Computed values

We ran DFT (PBEsol) on the (11-20) surface of B2PSb [P3m1] (6.9 Å film) and found that its VBM depth below vacuum is 4.85 eV.
When the (001) facet of rock-salt ClLi (15.4-Å-thick slab) is calculated with HSE06@PBE, the VBM depth below vacuum is 8.02 eV.
When the (010) facet of Pb4S3SnTe2 [I4mm, tetragonal] (9.3-Å-thick slab) is calculated with r2SCAN+rVV10, the VBM depth below vacuum is 4.13 eV.
We ran DFT-LDA on a sheet of GeS and found that its VBM depth below vacuum is 5.30 eV.
When a (11-20) film of Bi2CaMg2 (thickness ≈ 10 Å, As substituted for the outermost Bi) is calculated with DFT-LDA, the VBM depth below vacuum is 4.12 eV.
When the (010) facet of As2GeOSi [Cc, monoclinic] (12.7-Å-thick slab) is calculated with DFT (PBEsol), the VBM depth below vacuum is 5.21 eV.
When a sheet of Ge4SSeTe2 [Pm] (1 layer) is calculated with HSE06@PBE (remark: doubtful), the VBM depth below vacuum is 4.73 eV.
We ran PBE0 on the (11-20) surface of InGa2PAs2 [P3m1] (10.3 Å film) and found that its VBM depth below vacuum is 5.75 eV.
We ran HSE06@PBE on the (11-20) facet of N2SiZn [R3m, rhombohedral] (4.5-Å-thick slab) and found that its VBM depth below vacuum is 6.51 eV.
When the (11-20) facet of CdHgS2 [P3m1, trigonal] (4.2-Å-thick slab) is calculated with DFT (PBEsol), the VBM depth below vacuum is 5.87 eV.
We ran HSE06@PBE on the (110) facet of AgBa2Sb [Fm-3m, cubic] (11.8-Å-thick slab) and found that its VBM depth below vacuum is 3.08 eV.
When a sheet of Hf2Pt2SSe7 is calculated with DFT (PBEsol) (remark: doubtful), the VBM depth below vacuum is 5.33 eV.